## a single Ir adatom at an A step (with a square microfacet), with Mg in every second site of its edge, of Ir(111)
RPBE results
remark: the adatom is metastable, as it's lower once it enters or rearranges the surface; the added element's arrangement is assumed
energy at the lower step edge relative to the terrace: -1.207 eV

## a single Os adatom at an A step (with a square microfacet) of Os(0001)
RPBE results
energy at the lower step edge relative to the terrace: -1.365 eV

## single Ni adatom at an A step (with a square microfacet) of Co(0001)
r2SCAN+rVV10 results
energy at the lower step edge relative to the terrace: -0.770 eV

## a single W adatom at a close-packed step of Ag(100)
r2SCAN+rVV10 results
remark: the adatom is metastable, as it's lower once it enters or rearranges the surface
energy at the lower step edge relative to the terrace: -0.525 eV

## a single Rh adatom at a close-packed step of Mo(110)
RPBE results
energy at the lower step edge relative to the terrace: -0.182 eV

## single Al adatom at an A step (with a square microfacet) of Cu(111)
RPBE results
energy at the lower step edge relative to the terrace: -0.719 eV

## a single Rh adatom at an A step (with a square microfacet), with Sn in every second site of its edge, of Rh(111)
RPBE results
remark: the added element's arrangement is assumed
energy at the lower step edge relative to the terrace: -1.026 eV

## individual Ir adatom at the Ru(0001) B-step with triangular microfacets
DFT (PBEsol) results
energy at the lower step edge relative to the terrace: -0.870 eV